Calculated properties

HSE06 hybrid DFT predicts that C on Si's site near the interface of SiO2 on the polar faces of 4H-SiC (model 3) (3.8 Å into the 4H-SiC from interface 2, the C face, (000-1), of 4H-SiC against SiO2, at a site bonded to 4 C) (remark: one site in one model) has a net spin moment of the cell at charge 0 of 0.00 Bohr magnetons, a C–C bond length, the shortest bond of the C atom, in charge state 0 of 1.653 angstrom and a q_IAO(C), charge state 0 of 0.09 e.